Computed values

1. At1 Br2 Tl1 (No. 166): HSE calculated minimum direct band gap 2.54 eV, calculated E_g^SOC 1.65 eV, calculated minimum vertical band gap in the presence of SOC 2.49 eV
2. GeO2 (I-42d): r²SCAN B/G 1.48, P-wave velocity V_P 3.85 km/s, transverse elastic wave velocity v_t 2.30 km/s, average sound velocity 2.54 km/s, θ_D 300 K, minimum lattice contribution to the thermal conductivity 0.74 W/(m·K); vs expt.: GeO2 (rutile, P42/mnm): longitudinal speed of sound = 8.56 km/s (293 K, Hill average of single-crystal elastic constants, ultrasonic pulse), transverse speed of sound = 4.85 km/s (polycrystal); GeO2 (tetragonal, P42/mnm): Debye temperature = 870 K